Simulation summary

Compound; System; Method; Remark; Core-level Hf 4f7/2 binding energy (from the vacuum level of the adsorbate-free surface, calibrated to one measured line) [eV]
clean monoclinic HfO2(001) slab; "surface Hf atom (bonded to 6 O and H; 1.2 Å below the adsorbate-free surface's top heavy atom) beside reacted B2H6 (split into BH2 (on Hf and O) and BH4 (on Hf)), coverage 0.95 per nm²"; HSE06 ΔSCF on r²SCAN+rVV10 geometries; "its lab check passed, but had no case like this; the surface is metastable, as it has a lower form; its calibration, in a metal, may not carry over; other products may be lower; less sure for a transition metal in a compound"; 22.34
(101) surface of α-cristobalite SiO2 with a single-silanol density of 4.9 nm⁻²; "Hf atom (in C2H3Cl2HfO2; bonded to 2 O and 2 Cl, and to 2 O of the surface) of the adsorbed product of the step O-HfCl3* + AcOH → O-HfCl2(OAc)* + HCl (earlier: HfCl4 binds at O-H and loses Cl as HCl), coverage 0.61 per nm²"; r²SCAN ΔSCF on r²SCAN+rVV10 geometries; "its lab check passed, but had no case like this; its calibration, in a metal, may not carry over; the product may have lower forms; less sure for a transition metal in a compound"; 23.25
pristine AlN(10-10); "Hf atom (in C9H24HfN3; bonded to 3 N, and to 2 N of the surface) of reacted Hf(NEtMe)4 (split into C9H24HfN3 (on Al and N) and C3H8N (on Al)), coverage 0.59 per nm²"; r²SCAN ΔSCF on r²SCAN+rVV10 geometries; "its lab check passed, but had no case like this; its calibration, in a metal, may not carry over; other products may be lower; less sure for a transition metal in a compound"; 21.29
hydroxylated monoclinic ZrO2(001), with 7.5 bridging OH per nm²; "Hf atom (in C6H16HfN2; bonded to 2 N, and to 3 O of the surface) of the adsorbed product of the step O-H* + O-Hf(NEtMe)3* → (O)2Hf(NEtMe)2* + HNEtMe (earlier: Hf(NEtMe)4 binds at O-H and loses NEtMe as HNEtMe), coverage 0.93 per nm²"; PBEsol ΔSCF on r²SCAN+rVV10 geometries; "its lab check passed, but had no case like this; its calibration, in a metal, may not carry over; the product may have lower forms; less sure for a transition metal in a compound"; 20.35
hydroxylated (111)-oriented slab of bixbyite In2O3 with 3.4 bridged OH groups per nm²; "Hf atom (in C8H25HfN4; bonded to 4 N, and to 2 O of the surface) of reacted Hf(NMe2)4 (turned into C8H25HfN4 (with H from the slab, on In and O)), coverage 0.56 per nm²"; r²SCAN ΔSCF on r²SCAN+rVV10 geometries; "its lab check passed, but had no case like this; its calibration, in a metal, may not carry over; other products may be lower; less sure for a transition metal in a compound"; 20.03